Calculations on the reaction Ru(tmm)(CO)3 → Ru(tmm)(CO)2* + CO (Ru(tmm)(CO)3 = tricarbonyl(trimethylenemethane)ruthenium) at a full inhibitor layer of aniline (bound by aniline → aniline*; 3.3 per nm²) on non-crystalline HfO₂ with an areal fluorine density of 6.7 atoms nm⁻² (1.19 nm² cell) with optB88-vdW//r2SCAN+rVV10 (remark: not checked against measurements; from a constrained structure, not a true saddle; one patch of a glass that a learned potential made; the slab has a lower form) yield a transition-state energy relative to the separated reactants of 1.72 eV, an activation barrier relative to the adsorbed state of 2.50 eV and an increase in TS energy caused by the inhibitor, relative to the uninhibited surface, each at its best site of 1.15 eV.